Simulation summary

bare Ru(0001), C atom (bonded to 3 H and C; one of 2 alike) of intact adsorbed acetone, coverage 0.99 per nm² by r2SCAN ΔSCF on r2SCAN+rVV10 geometries -> core-level C 1s binding energy (from the Fermi level, calibrated to one measured line) 284.41 eV
β-Si3N4 (0001) with surface densities of 6.0 nm⁻² for NH2 and 6.0 nm⁻² for NH, C atom (bonded to 3 F and C; C-F 1.32 to 1.36 Å, C-C 1.55 Å) of intact adsorbed hexafluoroacetylacetone (enol), surface coverage 0.67 nm⁻² by PBEsol ΔSCF on r2SCAN+rVV10 geometries (remark: its lab check passed, but had no case like this; at best metastable, as a reacted form is lower; less sure, as electrons probably drifted into a level that the hole pulls down) -> core-level C 1s binding energy (from the vacuum level of the adsorbate-free surface, calibrated to one measured line) 295.69 eV
a-SiO2 (4.1 Si-CH3/nm²), C atom (in a molecule with no bond to the surface; bonded to 2 H, N and C; one of 4 alike) of intact adsorbed Zr(NEtMe)4, surface coverage 0.69 nm⁻² by HSE06 ΔSCF on r2SCAN+rVV10 geometries (remark: its lab check passed, but had no case like this; one small patch, and a learned potential made the glass) -> core-level C 1s binding energy (from the vacuum level of the adsorbate-free surface, calibrated to one measured line) 290.06 eV
clean m-HfO2(-111), C atom (in C2H6N; bonded to 3 H and N; C-N 1.46 Å) of reacted SiMe2(NMe2)2 (split into C4H12NSi (on Hf and O) and C2H6N (on Hf)), surface coverage 0.76 nm⁻² by HSE06 ΔSCF on r2SCAN+rVV10 geometries (remark: its lab check passed, but had no case like this; other products may be lower) -> core-level C 1s binding energy (from the vacuum level of the adsorbate-free surface, calibrated to one measured line) 290.22 eV
bare Mo(110), C atom (bonded to 3 H and Si; one of 3 alike) of intact adsorbed SiMe3(NMe2), coverage 0.89 per nm² by r2SCAN ΔSCF on r2SCAN+rVV10 geometries (remark: its lab check passed, but had no case like this; at best metastable, as a reacted form is lower) -> core-level C 1s binding energy (from the Fermi level, calibrated to one measured line) 284.42 eV
bare W(110) slab, C atom (in C4H4; bonded to H and 2 C, and to W of the surface) of reacted thiophene (split into C4H4 (on W) and S (on W)), surface coverage 0.88 nm⁻² by PBEsol ΔSCF on r2SCAN+rVV10 geometries (remark: its lab check passed, but had no case like this; other products may be lower) -> core-level C 1s binding energy (from the Fermi level, calibrated to one measured line) 284.16 eV
OH/H-terminated Si(100)-(2×1) (one of each per dimer, all OH on the same side of the dimer row), C atom (in C5H8O2; bonded to 3 H and C; one of 2 alike) of reacted acetylacetone (enol) (inserted into a surface Si-Si bond), surface coverage 0.85 nm⁻² by HSE06 ΔSCF on r2SCAN+rVV10 geometries (remark: other products may be lower) -> core-level C 1s binding energy (from the vacuum level of the adsorbate-free surface, calibrated to one measured line) 289.04 eV
bare α-Al2O3(0001), C atom (in C2H5Zn; bonded to 2 H, C and Zn) of reacted ZnEt2 (split into C2H5Zn (on O) and C2H5 (on Al)), coverage 0.73 per nm² by HSE06 ΔSCF on r2SCAN+rVV10 geometries (remark: its lab check passed, but had no case like this; other products may be lower) -> core-level C 1s binding energy (from the vacuum level of the adsorbate-free surface, calibrated to one measured line) 288.79 eV
bare Rh(111) slab, C atom (bonded to 3 F and C; C-F 1.34 to 1.35 Å, C-C 1.51 Å) of intact adsorbed hexafluoroacetylacetone (enol), surface coverage 1.01 nm⁻² by PBEsol ΔSCF on r2SCAN+rVV10 geometries (remark: its lab check passed, but had no case like this) -> core-level C 1s binding energy (from the Fermi level, calibrated to one measured line) 291.32 eV
Ir(111), with a quarter layer of O in fcc hollows (2×2), C atom (bonded to H and 2 C, and to Ir of the surface; C-C 1.42 to 1.49 Å, C-surface Ir 2.23 Å) of intact adsorbed pyrrole, coverage 0.98 per nm² by PBEsol ΔSCF on r2SCAN+rVV10 geometries (remark: its lab check passed, but had no case like this; a bond of the surface opens) -> core-level C 1s binding energy (from the Fermi level, calibrated to one measured line) 284.36 eV
gaseous N-methylmethanimine (MeNCH2), C atom (bonded to 3 H and N), free molecule by r2SCAN ΔSCF on r2SCAN+rVV10 geometries -> core-level C 1s binding energy (from the vacuum level, calibrated to one measured line) 291.60 eV, core-level C 1s binding-energy shift (relative to C bonded to 4 H in gaseous CH4) 0.76 eV, initial-state part of the C 1s shift (relative to C bonded to 4 H in gaseous CH4) 1.18 eV, final-state (screening) part of the C 1s shift (relative to C bonded to 4 H in gaseous CH4) -0.42 eV